Calculated properties

BaMgF2I2 (Cm) by PET-MAD-S 1.6 (machine-learned potential) -> formation energy from the elements -2.85 eV atom⁻¹
EuPd4C4 (P42/nmc, No. 137) by PBE+U -> formation energy from the elements 0.49 eV atom⁻¹
AlB6N7 (Fmm2) by r2SCAN+D3(BJ) -> formation energy from the elements -1.29 eV atom⁻¹
Zr2InTe3 (P-3m1) by PET-OMat-S (machine-learned potential) -> formation energy from the elements -0.61 eV atom⁻¹
CTe3O (Cm, No. 8) by rev-vdW-DF2 -> formation energy from the elements 0.42 eV atom⁻¹
MoVTi2Se8 (P2/m, No. 10) by rev-vdW-DF2 -> formation energy from the elements -0.85 eV atom⁻¹
Eu3Ru3GaAl8 (P4/mmm, No. 123) by PBE+U -> formation energy from the elements -0.35 eV atom⁻¹
Lu2GaScO6 (P-6m2) by MACE-MPA-0+D3(BJ) (machine-learned potential) -> formation energy from the elements -3.42 eV atom⁻¹